Computed values

compound  symmetry  system  functional  remark  ¹¹⁹Sn isotropic hyperfine parameter [MHz]  anisotropic part (A∥ − a)/2 of the ¹¹⁹Sn hyperfine interaction [MHz]
rutile SnO2  P42/mnm  Sb on Sn's site next to Zn on Sn's site, charge +1, spin 1, about C1 symmetry, nucleus: Sn with 6 O at 2.00 to 2.14 Å, 2.14 Å from the atom with the most spin  DD-PBE0 on HSE06 geometries  the isotropic part lacks core polarization  71.3  2.63